{"compound": "Na2Ca3B5O8(SO4)2(OH)2Cl", "space_group": "C2/c", "system": "Ca vacancy, site 4e at 0 0.39 0.25", "method": "r2SCAN with HSE06 band edges", "emission linewidth at 300 K for electron capture by the -1 charge state [eV]": 1.05}
{"compound": "SrSc2S4", "space_group": "Pnma", "system": "interstitial Sc", "method": "r2SCAN with HSE06 band edges", "remark": "further charges may be stable", "emission FWHM at 300 K for hole capture in charge state +2 [eV]": 0.41}
{"compound": "Cs2TeI6", "space_group": "#225", "system": "Te vacancy (VTe)", "method": "r2SCAN+rVV10 with HSE06 band edges", "emission linewidth at 300 K for electron capture by the +1 charge state [eV]": 0.47}
{"compound": "InGa2As3", "space_group": "#9", "system": "In vacancy (VIn)", "method": "r2SCAN+rVV10 with HSE06 band edges", "emission FWHM at 300 K for hole capture in charge state 0 [eV]": 0.29}
{"compound": "eulytine-type Bi4Ge3O12", "system": "Al-on-Ge substitution (AlGe)", "method": "r2SCAN with HSE06 band edges", "remark": "further charges may be stable", "emission linewidth at 300 K for electron capture by the 0 charge state [eV]": 0.63}
{"compound": "Ag3Cu3P2S8", "space_group": "#1", "system": "Mn-on-Cu substitution (MnCu), crystallographic site 1a located at 0.49, 0.86, 0.75", "method": "r2SCAN with HSE06 band edges", "emission FWHM at 300 K for hole capture in charge state 0 [eV]": 0.36}
{"compound": "MgTe2O5", "space_group": "#60", "system": "Mg antisite on the Te site (MgTe)", "method": "r2SCAN with HSE06 band edges", "remark": "further charges may be stable", "emission linewidth at 300 K for electron capture by the -1 charge state [eV]": 0.59}
{"compound": "ZnTe", "space_group": "P63mc", "system": "O on Te's site, site 2b at 1/3 2/3 0.84", "method": "r2SCAN+rVV10 with HSE06 band edges", "emission FWHM at 300 K for hole capture in charge state -1 [eV]": 0.19}